First-principles data

## ScVO4 (space group Cmcm)
r2SCAN+rVV10 results
net magnetic moment μ: 0.00 μB/atom

## TiN-gated stack (high-k: 2.3 nm HfO2, IL: 0.5 nm SiO2) with 3 N in the O plane
PBEsol interface line-up with HSE06 oxide band edges results
effective work function (EWF): 4.17 eV

## H|Si1Ge1|H with 19×10¹² holes per cm²
r²SCAN results
Stark shift ΔEg: -64 meV
gate bias: -1.71 V
capacitance equivalent thickness: 1.77 nm

## cubic intermetallic LiPt2Sn(331) surface (space group Fm-3m, #225)
GGA-PBE results
γ_surf: 0.82 J/m^2

## H–Si–O–Si(O)–H dimer structure
Quantum ESPRESSO (PBE, equivalent core) results
O(1s) core-electron binding energy shift: -0.47 eV
Si(2p) core-electron binding energy shift at the right atom: 1.67 eV

## trigonal MoUO4F4 (space group P321, #150)
HSE06 results
theoretical minimum direct energy gap: 4.55 eV

## Ca/InP(110) interface with an interlayer of 2 atomic layers of MgS
Our DFT code (LDA) results
electron barrier height: 0.152 eV
work of separation W_sep: 1.26 J/m^2

## ZnWO4 (space group I-4)
r2SCAN, averaged at 300 K results
⟨mh*⟩: 15.74 m₀